DFT results

When Mo(NH3)Cl3* dissociation to Mo(NH2)Cl3* and H* on the Mo/N termination of β-Mo2N(001) is calculated with rev-vdW-DF2 (remark: this method missed its lab check), the forward activation barrier from the adsorbed reactant is 0.86 eV.
When CHCHC* → CHC* + CH* on Si-terminated tetragonal WSi2(112) is calculated with r²SCAN+rVV10//rev-vdW-DF2 (remark: the same calculation in rev-vdW-DF2 missed its lab check; a much lower path may exist), the forward activation barrier from the adsorbed reactant is 2.42 eV.
We ran rev-vdW-DF2 on the reaction Ru(chd)(CO)3* → Ru(cyclo[CH2CHCHCHCHCH])(CO)3* + H* on Ru(10-11) (chd: 1,3-cyclohexadiene) (remark: this method missed its lab check) and found that its forward activation barrier from the adsorbed reactant is 0.29 eV and its transition-state energy relative to the gas-phase reactant is -4.19 eV.
When the reaction CH2C(CH2)N* → CH2CN* + CH2* on Ni/Si-terminated NiSi(111) is calculated with r²SCAN+rVV10//rev-vdW-DF2 (remark: the same calculation in rev-vdW-DF2 missed its lab check; the surface itself rearranges), the forward activation barrier from the adsorbed reactant is 2.10 eV.
We ran optB88-vdW//rev-vdW-DF2 on the reaction AlH(Me-amd)* → Al(Me-amd)* + H* on Al-terminated θ-CuAl2(001) (Me-amd: N,N'-dimethylacetamidinate) (remark: the same calculation in rev-vdW-DF2 missed its lab check) and found that its forward activation barrier from the adsorbed reactant is 0.79 eV.
When the reaction Ir(Me-amd)(CO)* → Ir(Me-amd)* + CO* on Si-terminated IrSi(011) (axes b < a < c) (Me-amd: N,N'-dimethylacetamidinate) is calculated with r²SCAN+rVV10//rev-vdW-DF2 (remark: the same calculation in rev-vdW-DF2 missed its lab check), the forward activation barrier from the adsorbed reactant is 1.47 eV.
We ran optB88-vdW//rev-vdW-DF2 on the reaction CH3CH(CH3)OH* → CH3CH(CH2)OH* + H* on Rh(111) precovered with 9.9 CO per nm² (1.01 nm² cell) (remark: the same calculation in rev-vdW-DF2 missed its lab check on clean surfaces' barriers) and found that its forward activation barrier from the adsorbed reactant is 1.08 eV and its TS energy shift, covered minus clean surface, gas-referenced is 0.30 eV.
We ran optB88-vdW//rev-vdW-DF2 on dissociation of adsorbed TiI into adsorbed Ti and adsorbed I on Si/Ti-terminated Ti5Si3(0001) (remark: the same calculation in rev-vdW-DF2 missed its lab check; the saddle has no imaginary mode on a rigid slab) and found that its forward activation barrier from the adsorbed reactant is 0.11 eV.
We ran rev-vdW-DF2 on the CHNH2* → NH2* + CH* step on the Si-terminated PtSi(011) surface, indexed with b < a < c (remark: this method missed its lab check) and found that its forward activation barrier from the adsorbed reactant is 1.20 eV.
When the reaction CH2NH* → CH2* + NH* on Si-terminated C54-TiSi2(111) is calculated with optB88-vdW//rev-vdW-DF2 (remark: the same calculation in rev-vdW-DF2 missed its lab check), the forward activation barrier from the adsorbed reactant is 1.14 eV and the transition-state energy relative to the gas-phase reactant is -0.57 eV.
When the elementary step AlH3(N(CH3)3)* → AlH3* + N(CH3)3* over the Al/Ir-terminated IrAl(110) slab is calculated with r²SCAN+rVV10//rev-vdW-DF2 (remark: the same calculation in rev-vdW-DF2 missed its lab check; it probably has a faster way to split), the forward activation barrier from the adsorbed reactant is 1.00 eV and the transition-state energy relative to the gas-phase reactant is -3.23 eV.
When Ti(NH3)Cl3(a) → TiCl3(a) + NH3(a), TiN(100), N/Ti termination is calculated with rev-vdW-DF2 (remark: this method missed its lab check), the forward activation barrier from the adsorbed reactant is 0.79 eV.
We ran optB88-vdW//rev-vdW-DF2 on CH3CH2CH2* → CH3CH2CH* + H* on Al/Sc-terminated Al3Sc(111) (remark: the same calculation in rev-vdW-DF2 missed its lab check) and found that its forward activation barrier from the adsorbed reactant is 0.94 eV.
When Al(CH3)2F(ads) → Al(CH3)F(ads) + CH3(ads) on Mo(321) is calculated with optB88-vdW//rev-vdW-DF2 (remark: the same calculation in rev-vdW-DF2 missed its lab check), the forward activation barrier from the adsorbed reactant is 0.04 eV and the transition-state energy relative to the gas-phase reactant is -2.28 eV.
We ran r²SCAN+rVV10//rev-vdW-DF2 on Al(CH2CHCH2)Cl2(a) → AlCl2(a) + CH2CHCH2(a), CoAl(110), Al/Co termination (remark: the same calculation in rev-vdW-DF2 missed its lab check; the saddle has no imaginary mode on a rigid slab; the slab's lower magnetic state isn't used) and found that its forward activation barrier from the adsorbed reactant is 0.01 eV and its transition-state energy relative to the gas-phase reactant is -3.28 eV.
When the surface reaction SiCl(CH3)3_ads → Si(CH3)3_ads + Cl_ads on single-crystal Ni(111) is calculated with rev-vdW-DF2 (remark: this method missed its lab check), the forward activation barrier from the adsorbed reactant is 0.68 eV and the transition-state energy relative to the gas-phase reactant is 0.11 eV.
We ran optB88-vdW//rev-vdW-DF2 on the reaction CoCp(CO)2* → Co(cyclo[CCHCHCHCH])(CO)2* + H* on Si-terminated CoSi2(111) (remark: the same calculation in rev-vdW-DF2 missed its lab check) and found that its forward activation barrier from the adsorbed reactant is 0.96 eV and its transition-state energy relative to the gas-phase reactant is -0.36 eV.
When the surface reaction CF3C(O)CC(CF)O_ads → CF2C(O)CC(CF)O_ads + F_ads on single-crystal Cu(111) is calculated with r²SCAN+rVV10//rev-vdW-DF2 (remark: the same calculation in rev-vdW-DF2 missed its lab check), the forward activation barrier from the adsorbed reactant is 0.79 eV.
We ran rev-vdW-DF2 on SiClF3* ⟶ SiF3* + Cl* at the Si-terminated (011) facet of RhSi (MnP structure type, lattice constants b < a < c) (remark: this method missed its lab check) and found that its forward activation barrier from the adsorbed reactant is 0.68 eV and its transition-state energy relative to the gas-phase reactant is 0.38 eV.
We ran optB88-vdW//rev-vdW-DF2 on the dissociation of SiH2I2* into SiHI2* and H* on the Si-terminated HfSi(210) surface (lattice parameters b < c < a) (remark: the same calculation in rev-vdW-DF2 missed its lab check; it probably has a faster way to split) and found that its forward activation barrier from the adsorbed reactant is 0.21 eV and its transition-state energy relative to the gas-phase reactant is -1.80 eV.
We ran rev-vdW-DF2 on Al(CH3)Cl* → Al(CH3)* + Cl* on Al/Rh-terminated RhAl(110) (remark: this method missed its lab check) and found that its forward activation barrier from the adsorbed reactant is 0.08 eV.
We ran rev-vdW-DF2 on AlBrCl2_ads → AlBrCl_ads + Cl_ads on aluminum-terminated Al3Ti(110) (remark: this method missed its lab check) and found that its forward activation barrier from the adsorbed reactant is 0.22 eV and its transition-state energy relative to the gas-phase reactant is -1.90 eV.
When the reaction Al(C2H5)2(Cp)* → Al(C2H5)(Cp)* + C2H5* on Al/Ni-terminated NiAl(110) is calculated with optB88-vdW//rev-vdW-DF2 (remark: the same calculation in rev-vdW-DF2 missed its lab check), the forward activation barrier from the adsorbed reactant is 0.12 eV and the transition-state energy relative to the gas-phase reactant is -1.09 eV.
We ran r²SCAN+rVV10//rev-vdW-DF2 on the ring-opening step C6(ring, ad) → C6(chain, ad) on the Si-terminated NbSi2(10-12) slab (chain-C6: a chain of bare carbon atoms, ring-C6: a ring of bare carbon atoms) (remark: the same calculation in rev-vdW-DF2 missed its lab check; the surface itself rearranges) and found that its forward activation barrier from the adsorbed reactant is 0.47 eV.